compound; symmetry; system; theory; result
LuPt₂Al₂; #129; -; LAK; calculated band gap 0.00 eV
NdCuCoP₂; #119; -; PET-OMat-S (machine-learned potential); lowest optical phonon at the zone centre (negative if imaginary) 112.3 cm⁻¹
TaMo; Fd-3m; -; PBEsol+SOC; density of states within about 0.2 eV of the Fermi level 0.707 states/eV per atom
Sc4Co2Sn5; C2/m; on the lattice of Y4Co2Sn5; r²SCAN; "mean distance to the nearest neighbour 2.719 Å; mean distance from the Sc site to its first shell of neighbours 3.390 Å"